DFT results

formula	symmetry	case	theory	remark	result
CdGa2SnSb4	Cm, no. 8	-	PET-OMAD-S (machine-learned potential)	without LO-TO splitting	ω_max(Γ) 204 1/cm
W5Re12Mn12	R3m	-	PBE	-	average volume per atom 13.9 A^3/atom
LiGaO2	P4/mmm, no. 123	+0.8% [001] uniaxial strain	LAK	-	hole conductivity effective mass (directional harmonic mean) 1.276 m_0; strain energy E_s 0.575 meV per atom; uniaxial stress (+ tensile, − compressive) 4.109 GPa
Pb2SnTiO6	P4mm, no. 99	-	PBEsol	-	C13 84.61 GPa; C33 126.6 GPa; C44 37.87 GPa; Poisson's ratio (Voigt–Reuss–Hill average) 0.308; v_L (polycrystal) 4.739 km s⁻¹; polycrystalline transverse sound velocity 2.494 km s⁻¹